First-principles data

DFT-PBEsol run on Al₅InAs₆ (P31m, No. 157) finished: InAs–AlAs mixing energy (P3m1 endmembers as reference) = 1.921 meV per atom
DFT-PBE run on Pb₂TiSnO₆(010) (Amm2, No. 38), 16.0 Å thick finished: E_vac − E_CBM = 3.2 eV